First-principles data

Calculations on the initial uptake of bis(acetylacetonato)dioxomolybdenum after the inhibitor (dimethylamino)trimethylsilane (100 Pa; a full layer wherever it stays) on bare Mo(110) against amorphous Si3N4 having 4.3 NH2 and 4.3 NH sites per nm² (precursor pressure of 10 Pa) with transition-state theory on rev-vdW-DF2//r2SCAN+rVV10 (no better than guessing on published processes) (remark: this method missed its lab check on sticking probabilities; first steps on ideal surfaces, not a film's selectivity; one patch of a glass that a learned potential made; the slab has a lower form; this approach missed its lab check on selectivity; uptake on Mo(110) may be too high; uptake on Si3N4 may be too low) yield a log10 of the relative uptake rate on Mo(110) versus Si3N4 at 150 °C of 3.0, a log10 of the relative uptake rate on Mo(110) versus Si3N4 at 250 °C of 3.8 and a log10 of the relative uptake rate on Mo(110) versus Si3N4 at 350 °C of 4.2.